{"compound": "zinc selenite (ZnSeO₃)", "space_group": "Pnma, No. 62", "method": "r²SCAN", "energy above hull [meV/atom]": 44, "cohesive energy [eV/atom]": 3.65, "density [g/cm³]": 5.57, "measured": "ZnSeO3 (β): density 4.71 g/cm³"}
{"compound": "Sr5P3F", "space_group": "P63/mcm", "method": "r2SCAN+rVV10", "nearest neighbours (Sr–F) [Å]": 2.76, "nearest neighbours (Sr–P) [Å]": 3.00}
{"compound": "ZnNiMnO₄", "space_group": "P4₁22, No. 91", "method": "r2SCAN+U and HSE06", "remark": "signs depend on the cell's orientation", "piezoelectric stress coefficient (e14) [C/m²]": -0.01}
{"compound": "FeAs₂O₆", "space_group": "C2/m, No. 12", "system": "calculated at 300 K", "method": "r2SCAN+U", "frequency below which heat is carried in 100 nm grains (50%) [cm-1]": 124, "frequency below which heat is carried in 100 nm grains (90%) [cm-1]": 383}
{"compound": "Mn₅O₉F", "space_group": "P1, No. 1", "method": "r2SCAN+U+rVV10", "mean phonon frequency (Mn) [cm-1]": 322, "mean phonon frequency (O) [cm-1]": 490, "mean phonon frequency (F) [cm-1]": 333}
{"compound": "CaPtSbO₆", "space_group": "P3̄1c, No. 163", "method": "r²SCAN", "calculated band gap with spin-orbit coupling [eV]": 0.00}
{"compound": "lithium gallium diselenide (LiGaSe₂)", "space_group": "Pna2₁, No. 33", "method": "r²SCAN", "rms displacement along one axis at 298 K (Li) [Å]": 0.152, "rms displacement along one axis at 298 K (Ga) [Å]": 0.109, "rms displacement along one axis at 298 K (Se) [Å]": 0.114}
{"compound": "C₁₂H₁₆MgO₈", "space_group": "P2₁/c, No. 14", "method": "r2SCAN+rVV10", "mean on site force constant (Mg) [N/m]": 183, "mean on site force constant (H) [N/m]": 232, "mean on site force constant (C) [N/m]": 816, "mean on site force constant (O) [N/m]": 466}